First-principles data

WMo3SSe7 (space group Pm) by HSE06 => calculated widest gap near the Fermi level 1.422 eV, calculated gap between filled and empty levels 1.422 eV
Pt2Ta (space group I4/mmm, #139), (001) face, d_slab = 8.4 Å by LDA => work function 5.63 eV